Calculated properties

Task: estimate the r2SCAN+rVV10 result for Ge3AsTe4 in Imm2.
Answer: NN Ge–Te separation 2.79 Å and NN As–Te separation 2.95 Å

Q: What does DFT-r2SCAN give for La3Ir3Si7 in Amm2?
A: The NN Ir–Si separation is 2.32 Å and the NN La–Si separation is 3.17 Å.

Q: What does r2SCAN+U give for GdCrRuO6 in Cc?
A: The NN Cr–O separation is 1.84 Å, the NN Ru–O separation is 1.92 Å and the NN Gd–O separation is 2.28 Å.

Task: estimate the DFT-r2SCAN result for Ba3SrMg in C2/m.
Answer: NN Ba–Mg separation 3.71 Å and NN Ba–Sr separation 4.32 Å

Q: What does DFT-r2SCAN give for CrFe3Ni6 in P2_1/m?
A: The NN Fe–Ni separation is 2.46 Å, the shortest Ni–Ni distance is 2.47 Å and the NN Cr–Ni separation is 2.48 Å.

Q: What does DFT-r2SCAN give for Ca2Co2Ga3 in C2/m?
A: The NN Co–Ga separation is 2.38 Å and the NN Ca–Co separation is 2.82 Å.

Q: What does r2SCAN+U give for PuNbO4 in C2/c?
A: The NN Nb–O separation is 1.86 Å and the NN Pu–O separation is 2.42 Å.

Task: estimate the r2SCAN+rVV10 result for Tl6SCl4 in P4/mnc.
Answer: NN Tl–S separation 2.81 Å and NN Tl–Cl separation 3.15 Å

Task: estimate the r2SCAN+U result for CuZrTiO5 in P2_12_12_1.
Answer: NN Ti–O separation 1.85 Å, NN Cu–O separation 1.93 Å and NN Zr–O separation 2.09 Å

Q: What does DFT-r2SCAN give for LaPt10Bi in Pmmm?
A: The shortest Pt–Pt distance is 2.66 Å, the NN Pt–Bi separation is 3.04 Å and the NN La–Pt separation is 3.13 Å.

Task: estimate the DFT-r2SCAN result for LiUAsN in P4/nmm.
Answer: NN U–N separation 2.25 Å and NN Li–As separation 2.56 Å

Task: estimate the DFT-r2SCAN result for BaRhPtIn2 in P4/nmm.
Answer: NN Rh–In separation 2.67 Å, NN Pt–In separation 2.74 Å and NN Ba–Rh separation 3.46 Å

Task: estimate the r2SCAN+rVV10 result for RbMgSbSe3 in P2_1/m.
Answer: NN Mg–Se separation 2.56 Å, NN Sb–Se separation 2.60 Å and NN Rb–Se separation 3.46 Å

Q: What does DFT-r2SCAN give for BaBi2B4O10 in P2_1/c?
A: The NN B–O separation is 1.35 Å, the NN Bi–O separation is 2.13 Å and the NN Ba–O separation is 2.76 Å.

Q: What does DFT-r2SCAN give for Rb2Ni3S4 in P6_3/mmc?
A: The NN Ni–S separation is 2.20 Å and the NN Rb–S separation is 3.44 Å.

Task: estimate the r2SCAN+U+rVV10 result for (NH4)2VOF4·H2O in P2_1/c.
Answer: NN H–O separation 0.98 Å, NN N–H separation 1.02 Å, NN V–O separation 1.60 Å and NN H–F separation 1.63 Å

Task: estimate the DFT-r2SCAN result for ErTl in Pm-3m.
Answer: NN Er–Tl separation 3.24 Å

Q: What does DFT-r2SCAN give for Rb2Pt(IO3)6 in R-3?
A: The NN I–O separation is 1.80 Å, the NN Pt–O separation is 2.00 Å and the NN Rb–O separation is 2.91 Å.

Task: estimate the r2SCAN+rVV10 result for Sr3TeS2 in Immm.
Answer: NN Sr–S separation 2.98 Å and NN Sr–Te separation 3.15 Å

Task: estimate the DFT-r2SCAN result for LaYRu2Zn in Imm2.
Answer: shortest Ru–Ru distance 2.62 Å, NN Ru–Zn separation 2.66 Å, NN La–Ru separation 2.80 Å and NN Y–Ru separation 2.94 Å

Q: What does r2SCAN+U+rVV10 give for Rb2MoOCl5 in I4mm?
A: The NN Mo–O separation is 1.68 Å, the NN Mo–Cl separation is 2.41 Å and the NN Rb–Cl separation is 3.44 Å.

Task: estimate the DFT-r2SCAN result for NiRuRh4 in Pmmm.
Answer: shortest Rh–Rh distance 2.57 Å, NN Ni–Rh separation 2.64 Å and shortest Ru–Ru distance 2.66 Å

Q: What does DFT-r2SCAN give for PbMgPuO6 in P-31c?
A: The NN Pu–O separation is 2.00 Å, the NN Mg–O separation is 2.09 Å and the NN Pb–O separation is 2.33 Å.

Q: What does r2SCAN+rVV10 give for RbGdHgTe3 in Cmcm?
A: The NN Hg–Te separation is 2.79 Å, the NN Gd–Te separation is 3.13 Å and the NN Rb–Te separation is 3.67 Å.